Computed values

PbFCl-type zirconium oxysulfide (101), thickness t = 9.3 Å / DFT-PBEsol / CBM depth below vacuum 4.0 eV
α-quartz GeO2 (P3221), (0001) surface, 9.5 Å film / HSE06@PBE / ionization potential (IP) 9.6 eV
ordered Sn1.5GeSi0.5N4 (Pm, no. 6), sulfur-on-nitrogen substitution (SN) (site 1 of 8), dopant: S, 12.5% / DFT-r2SCAN / cell length a 8.773 Å / length of lattice vector b 3.210 Å / unit-cell edge length c 8.931 Å / average nearest-neighbor distance at the 3-coordinate dopant site 2.359 Å / atomic volume change ΔΩ/Ω_0 12.34 %
ordered ZnS0.4Te0.6 (11-20) (R3m, no. 160), thickness t = 8.2 Å / DFT-r2SCAN / computed direct band gap 2.297 eV
WMo2S6 (Cm, no. 8), 2D form, 1-layer slab / PBE+D3(BJ) / CBM depth below vacuum 4.1 eV
ordered Ga0.5Sc0.5N (11-20) (R3m, no. 160), thickness t = 5.0 Å / DFT-PBEsol / surface energy γ 1.6 J/m2
ordered Mg0.25Zn0.75O (11-20) (P3m1, no. 156), thickness t = 8.1 Å / DFT-r2SCAN / ionization potential (IP) 6.0 eV
ordered W0.5Mo0.5Se2 (C2/m, no. 12), 2D form, 3 ML / DFT (LDA) / ionization potential (IP) 5.3 eV